pristine β-Si<sub>3</sub>N<sub>4</sub>(10-10), surface Si atom (bonded to 3 N, and to O of the adsorbate; 0.4 Å above the adsorbate-free surface's top heavy atom; one of 2 alike) beside intact adsorbed O3, surface coverage 0.76 nm⁻² by r2SCAN+rVV10 (remark: a bond of the surface opens) => shortest bond length Si-N 1.70 Å, longest bond length Si-N 1.73 Å, bond length Si-O (to the adsorbate) 1.69 Å